Simulation summary

| Crystal | Space group | Theory | Remark | Result |
|---|---|---|---|---|
| ScNaV2O7 | C2 | PET-OMat-S+D3(BJ) (machine-learned potential) | - | lowest zone-centre optic mode frequency (negative when imaginary) 15.41 cm^-1 |
| TlAu2Sb | P4/mmm | SevenNet-l3i5 (machine-learned potential) | - | lowest zone-centre optic mode frequency (negative when imaginary) 12.96 cm^-1 |
| Sn2Zn3Te2O3 | P1 | DFT-PBEsol | - | lowest zone-centre optic mode frequency (negative when imaginary) 46.47 cm^-1 |
| IrSi2 | C2/m | MACE-MPA-0 (machine-learned potential) | - | lowest zone-centre optic mode frequency (negative when imaginary) 79.65 cm^-1 |
| LiPtSn | F-43m | hybrid DFT (HSE06) | - | lowest zone-centre optic mode frequency (negative when imaginary) 154.0 cm^-1 |
| YPdSi | P63/mmc | DFT (r2SCAN) | doubtful: it relaxed to a cell whose proportions differ from the given one's by over 8% | lowest zone-centre optic mode frequency (negative when imaginary) 73.11 cm^-1 |
| CsTaBr6 | C2/m | DFT-PBEsol | - | lowest zone-centre optic mode frequency (negative when imaginary) 24.25 cm^-1; relative permittivity εr (electronic contribution, averaged over directions) 3.809; directionally averaged long-wavelength refractive index 1.952 |
| Ag12In3Sn | Im-3m | PET-OMAD-S (machine-learned potential) | - | lowest zone-centre optic mode frequency (negative when imaginary) 58.81 cm^-1 |
| HfPt2 | I4/mmm | hybrid DFT (HSE06) | - | lowest zone-centre optic mode frequency (negative when imaginary) 89.28 cm^-1 |
| Ca2Ti2O5 | P4/mmm | hybrid DFT (HSE06) | - | lowest zone-centre optic mode frequency (negative when imaginary) -418.5 cm^-1 |
| Ge7Si | P-4m2 | GFN1-xTB (tight binding) | - | lowest zone-centre optic mode frequency (negative when imaginary) 54.18 cm^-1 |
| MgSn3C4N8 | R-3m | BEEF-vdW | - | lowest zone-centre optic mode frequency (negative when imaginary) -126.2 cm^-1 |